Computed values

With PBE0-D3(BJ)//ωB97X-D3(BJ), we obtain for gaseous ZrCl(OEt) (name: chloro(ethoxo)zirconium) (remark: not checked against measurements; a ground state's spin is unsure; not a one-electron transition, so may not be a spectrum's first strong band) a VIE of 6.73 eV.